Calculated properties

Sr2InSn in Fm-3m, (110) surface, 8.5 Å film / hybrid DFT (HSE06) / density of states within about 0.2 eV of the Fermi level 0.475 states/eV per atom
CoPt5Cu4 in P4/mmm, (110) surface, 7.7 Å film / DFT (PBEsol) / density of states within about 0.2 eV of the Fermi level 0.897 states/eV per atom / spin polarisation near the Fermi level -23.65 % / largest spin moment on one atom 2.088 μB
SeTe3Zr2 in #6, sheet, 1-layer slab / DFT (r2SCAN) / density of states within about 0.2 eV of the Fermi level 0.180 states/eV per atom
Pd2Ti, (001) film, approximately 9 Å thick, with Au on the outermost Pd sites / vdW-DF3-opt2 / density of states within about 0.2 eV of the Fermi level 0.968 states/eV per atom
Cd3Gd in #194, (10-10) surface plane, film thickness 11.4 Å / PBEsol+SOC (remark: doubtful) / density of states within about 0.2 eV of the Fermi level 1.220 states/eV per atom
Sb2SeY3 in #164, (11-20) surface plane, film thickness 8.5 Å / DFT (r2SCAN) / density of states within about 0.2 eV of the Fermi level 0.435 states/eV per atom
CuMg5 in #189 / TM / density of states within about 0.2 eV of the Fermi level 0.284 states/eV per atom
AgAl3Ga2 in #12, (010) surface plane, film thickness 13.0 Å / DFT (r2SCAN) / density of states within about 0.2 eV of the Fermi level 0.324 states/eV per atom
InRu2Y3 in #123, (101) surface plane, film thickness 9.8 Å / DFT (PBEsol) / density of states within about 0.2 eV of the Fermi level 0.620 states/eV per atom
BaCoMnP2 in #119 / hybrid DFT (HSE06) / density of states within about 0.2 eV of the Fermi level 0.349 states/eV per atom
Pd3V, (111) film, approximately 11 Å thick, with Pt on the outermost Pd sites / DFT (r2SCAN) / density of states within about 0.2 eV of the Fermi level 0.974 states/eV per atom / spin polarisation near the Fermi level 40.28 % / largest spin moment on one atom 1.950 μB
AgAl3Cu in #164, (10-10) surface plane, film thickness 11.0 Å / hybrid DFT (HSE06) (remark: doubtful) / density of states within about 0.2 eV of the Fermi level 0.315 states/eV per atom
PtRh in #166, (10-11) surface plane, film thickness 9.4 Å / WC / density of states within about 0.2 eV of the Fermi level 1.823 states/eV per atom
AlInSr6 in #139, (100) surface plane, film thickness 5.7 Å / DFT (PBEsol) (remark: doubtful) / density of states within about 0.2 eV of the Fermi level 0.964 states/eV per atom
DyGeTi, (001) film, approximately 8 Å thick, with Lu on the outermost Dy sites / PBEsol+SOC / density of states within about 0.2 eV of the Fermi level 0.767 states/eV per atom
MnNb8 in #139, (100) surface plane, film thickness 4.8 Å / DFT (PBEsol) / density of states within about 0.2 eV of the Fermi level 1.192 states/eV per atom
BiNi2S in #51, sheet, 1-layer slab / r²SCAN+rVV10 / density of states within about 0.2 eV of the Fermi level 0.500 states/eV per atom
Hf2InZn, (110) film, approximately 8 Å thick, with Ga on the outermost In sites / HISS+SOC / density of states within about 0.2 eV of the Fermi level 0.718 states/eV per atom
EuGa in #12, (001) surface plane, film thickness 5.2 Å / DFT (PBEsol) (remark: doubtful) / density of states within about 0.2 eV of the Fermi level 1.617 states/eV per atom
Ir4CoAl5 in P4/mmm, (110) surface, 6.3 Å film / DFT (PBEsol) / density of states within about 0.2 eV of the Fermi level 0.582 states/eV per atom
GeLaMg2Sn in #107, (100) surface plane, film thickness 11.0 Å / hybrid DFT (HSE06) (remark: doubtful) / density of states within about 0.2 eV of the Fermi level 0.407 states/eV per atom
FePPd in #129, (100) surface plane, film thickness 9.0 Å / hybrid DFT (HSE06) / density of states within about 0.2 eV of the Fermi level 0.180 states/eV per atom / spin polarisation near the Fermi level 9.68 % / largest spin moment on one atom 2.645 μB
GaPdY2 in #225 / rMS-RPBEl / density of states within about 0.2 eV of the Fermi level 0.636 states/eV per atom / mean Fermi velocity 4.796 10⁵ m/s
Al2Au2Sr in #139, (100) surface plane, film thickness 8.6 Å / v2-sregTM / density of states within about 0.2 eV of the Fermi level 0.622 states/eV per atom